## Nb-substituted perovskite KTaO₃ (4 Nb on Ta sites per 8 formula units), one quasi-random cell, stress-free
GGA-PBEsol results
remark: not checked against measurements
energy of formation from the perovskites, 0.5 KTaO₃ + 0.5 KNbO₃: 7.0 meV per formula unit